Computed values

crystal  case  method  remark  result
tetragonal (P42/nmc) phase of HfO2 doped with Sc on 6.25% of cation sites, with 1.56% of the O sites vacant for charge compensation  in-plane lattice fixed to the polar phase's (001) plane at -2% biaxial strain, most stable orientation of this phase, one Hf30Sc2O63 special quasirandom structure  r²SCAN  not checked against measurements  theoretical bandgap energy (counting any defect levels) 4.68 eV
o-Hf0.5Zr0.5O2 (Pca2_1) anion-doped with Se on 6.25% of the anion sublattice  zero stress, one Hf16Zr16O60Se4 SQS supercell, coherent switching, oxygen moving across the cation planes, Pbcm pathway  HSE06 on r²SCAN+rVV10 geometries  -  theoretical bandgap energy (at the transition state) 2.82 eV
Sr- and Ta-codoped o-HfO2 (Pca2₁), Sr at 3.12% and Ta at 6.25% of the cation sublattice  0 GPa, one Hf29Ta2SrO64 quasirandom supercell, spatially uniform +P to −P switching, tetragonal pathway  HSE06 on r²SCAN+rVV10 geometries  -  theoretical bandgap energy (at the transition state) 5.58 eV
Zn/W co-doped tetragonal Hf0.5Zr0.5O2 (P42/nmc) with 6.25% Zn and 6.25% W on the cation sites  zero external stress, random alloy modelled by one Hf14Zr14Zn2W2O64 SQS  r²SCAN  not checked against measurements; the tetragonal cell has distorted in this method  theoretical bandgap energy (counting any defect levels) 3.25 eV
Ca-doped antipolar orthorhombic Pbca Hf0.5Zr0.5O2 with 6.25% Ca on the cation sites and 3.12% charge-compensating O vacancies on the O sites  in-plane lattice fixed to the polar phase's (001) plane at -2% biaxial strain, most stable orientation of this phase, one Hf15Zr15Ca2O62 special quasirandom structure  LDA  not checked against measurements  theoretical bandgap energy (counting any defect levels) 3.70 eV
polar orthorhombic (Pca21) Hf0.5Zr0.5O2 with Al on 12.5% of the cation sites and compensating vacancies on 3.12% of the O sites  clamped to the polar phase's (111) plane at 0% biaxial strain, in its own lowest orientation, one quasi-random Hf14Zr14Al4O62 cell  HSE06 on r²SCAN+rVV10 geometries  not checked against measurements; the best-oriented polar phase is strongly distorted  theoretical bandgap energy (counting any defect levels) 4.94 eV
BaTiO3/BaZrO3 superlattice (perovskite structure, (111) orientation)  2 and 2 cation planes in turn, stress-free, space group Cm  DD-PBE0 on r²SCAN+rVV10 geometries  not checked against measurements  theoretical bandgap energy 3.92 eV
nonpolar orthorhombic Pbcn polymorph of HfO2 at cation fractions of 6.25% Al and 6.25% Nb  in-plane lattice fixed to the polar phase's (001) plane at 0% biaxial strain, most stable orientation of this phase, one Hf28Al2Nb2O64 special quasirandom structure  HSE06 on r²SCAN+rVV10 geometries  not checked against measurements  theoretical bandgap energy (counting any defect levels) 4.93 eV
Sc,H-codoped polar orthorhombic Hf0.5Zr0.5O2 (Pca2₁) with Sc on 6.25% of cation sites and H on 3.12% of anion sites  zero stress, one Hf15Zr15Sc2O62H2 SQS supercell, coherent switching, oxygen moving across the cation planes, Pbcm pathway  HSE06 on r²SCAN+rVV10 geometries  -  theoretical bandgap energy (at the transition state) 5.72 eV
PtSSe-on-GaS bilayer, AbbA BaC stacked, with the PtSSe layer ordered Se-Pt-S upward  stacking sequence read from the bottom up, capital letters denote anions, lattice-matched by strain  HSE06 on r²SCAN+rVV10 geometries  not checked against measurements  theoretical bandgap energy 2.26 eV
polar orthorhombic (Pca21) HfO2 with La on 12.5% of the cation sites and Mo on 6.25% of the cation sites  stress-free, one quasi-random Hf26La4Mo2O64 cell  HSE06  not checked against measurements  theoretical bandgap energy (counting any defect levels) 3.33 eV
perovskite BaZrO3 supercell of 8 formula units with 1 Zr replaced by In and another 1 by Nb  minimum-energy configuration among those examined, no residual stress, sp. gr. P-1  HSE06 on r²SCAN+rVV10 geometries  not checked against measurements; its symmetry isn't settled  theoretical bandgap energy 3.97 eV
zinc blende GaN with Li on 8.33% of the cation sites and Si on 16.7% of the cation sites  stress-free, one quasi-random Ga36Si8Li4N48 cell  HSE06 on r²SCAN+rVV10 geometries  this method missed its lab check  theoretical bandgap energy (counting any defect levels) 1.85 eV
nonpolar orthorhombic Pbcn polymorph of HfO2 at cation fractions of 3.12% La and 3.12% V  zero external stress, random alloy modelled by one Hf30LaVO64 SQS  r²SCAN+rVV10  not checked against measurements  theoretical bandgap energy (counting any defect levels) 2.45 eV
(Mg, Hf) co-doped layered hexagonal AlN with 16.7% Mg and 16.7% Hf on the cation sites, layers held flat  epitaxial constraint: wurtzite-phase (0001), biaxial strain 0%, single quasirandom configuration, Al32Mg8Hf8N48  HSE06 on r²SCAN+rVV10 geometries  this method missed its lab check  theoretical bandgap energy (counting any defect levels) 1.93 eV
nonpolar layered hexagonal Al0.67Sc0.33N with its layers held flat and hafnium substituting for 8.33% of the cations and carbon for 8.33% of the anions  zero external stress, random alloy modelled by one Al28Sc16Hf4C4N44 SQS  PBEsol  the same calculation in HSE06 missed its lab check  theoretical bandgap energy (counting any defect levels) 0.56 eV
magnesium and tantalum co-doped HfO2, monoclinic P21/c polymorph, 3.12% and 6.25% of cation sites respectively  zero external stress, random alloy modelled by one Hf29Ta2MgO64 SQS  HSE06  not checked against measurements  theoretical bandgap energy (counting any defect levels) 5.22 eV
polar orthorhombic (Pca21) Hf0.5Zr0.5O2 with Al on 6.25% of the cation sites and F on 3.12% of the anion sites  stress-free, one quasi-random Hf15Zr15Al2O62F2 cell  HSE06  not checked against measurements  theoretical bandgap energy (counting any defect levels) 5.80 eV
tetragonal (P42/nmc) Hf0.5Zr0.5O2 with Si on 6.25% of the cation sites and Ce on 6.25% of the cation sites  stress-free, one quasi-random Hf14Zr14Si2Ce2O64 cell  HSE06  not checked against measurements; the tetragonal cell is distorted, and is tetragonal only on average  theoretical bandgap energy (counting any defect levels) 4.10 eV
zinc-doped wurtzite BeO (41.7% of cation sites)  zero external stress, random alloy modelled by one Be28Zn20O48 SQS  HSE06 on r²SCAN+rVV10 geometries  this method missed its lab check  theoretical bandgap energy (counting any defect levels) 4.87 eV
(Zn, Si) co-doped layered hexagonal GaN with 16.7% Zn and 16.7% Si on the cation sites, layers held flat  epitaxial constraint: wurtzite-phase (0001), biaxial strain +2%, single quasirandom configuration, Ga32Zn8Si8N48  HSE06 on r²SCAN+rVV10 geometries  this method missed its lab check  theoretical bandgap energy (counting any defect levels) 2.71 eV
vacancy-compensated Hf-doped AlN in the layered hexagonal phase, kept flat, with 6.25% Hf and 2.08% vacancies per cation site  epitaxial constraint: wurtzite-phase (0001), biaxial strain -1%, single quasirandom configuration, Al44Hf3N48  r²SCAN  the same calculation in HSE06 missed its lab check  theoretical bandgap energy (counting any defect levels) 3.22 eV
polar orthorhombic (Pca21) Hf0.5Zr0.5O2 with Ba on 6.25% of the cation sites and compensating vacancies on 3.12% of the O sites  (001) film at -2% biaxial strain, one quasi-random Hf15Zr15Ba2O62 cell, uniform polarization reversal with oxygen crossing the cation planes, through Pbcm  HSE06 on r²SCAN+rVV10 geometries  -  theoretical bandgap energy (at the transition state) 5.13 eV
yttrium and vanadium co-doped ZrO2, monoclinic P21/c polymorph, 6.25% and 6.25% of cation sites respectively  zero external stress, random alloy modelled by one Zr28Y2V2O64 SQS  HSE06 on r²SCAN+rVV10 geometries  not checked against measurements  theoretical bandgap energy (counting any defect levels) 3.33 eV